Simulation summary

Q: What does GGA-PBE give for monoclinic cadmium hafnium tin oxide Cd₄HfSnO₈ (P2/m)?
A: The ΔE_f is -1.70 eV atom⁻¹.

Q: What does PET-OMat-S (machine-learned potential) give for cubic potassium erbium iodide K₃ErI₆ (Fm3̄m)?
A: The ΔE_f is -1.50 eV atom⁻¹.

Task: estimate the GGA-PBE result for hexagonal tantalum niobium phosphide TaNbP₂ (P6̄).
Answer: ΔE_f -0.45 eV atom⁻¹

Task: estimate the MACE-MPA-0 (machine-learned potential) result for tetragonal lead copper telluride PbCuTe₂ (P4/mmm).
Answer: ΔE_f 0.03 eV atom⁻¹

Task: estimate the GGA-PBE result for VB2C2 (Pbam).
Answer: ΔE_f -0.07 eV atom⁻¹

Task: estimate the SevenNet-l3i5 (machine-learned potential) result for tetragonal Cs₂InPBr₆ (P4/mmm).
Answer: ΔE_f -1.07 eV atom⁻¹

Task: estimate the MACE-MPA-0 (machine-learned potential) result for Mg3Cd2Zn3O8 (P3m1).
Answer: ΔE_f -1.88 eV atom⁻¹

Q: What does GGA-PBEsol give for tetragonal PbCO₄ (I4₁md) (remark: doubtful: it includes the strain energy of another functional's geometry)?
A: The ΔE_f is -0.88 eV atom⁻¹.

Q: What does PET-OMAD-S (machine-learned potential) give for trigonal PtCu₂ intermetallic (P3̄m1)?
A: The ΔE_f is -0.09 eV atom⁻¹.

Q: What does GGA-PBE give for InSb-IV (Cmcm) (remark: doubtful: it includes the strain energy of another functional's geometry)?
A: The ΔE_f is 0.01 eV atom⁻¹.
When InSb (F-43m) is measured, the formation enthalpy is -30.5 kJ/mol (298.15 K).

Q: What does DFT-LDA give for trigonal Zr₄Pb₄C₅Ge₃ (P3m1) (remark: doubtful: it includes the strain energy of another functional's geometry)?
A: The ΔE_f is 0.65 eV atom⁻¹.

Q: What does GGA-PBEsol give for monoclinic Pt₃PdGe₂Si₂ (Pm)?
A: The ΔE_f is -0.62 eV atom⁻¹.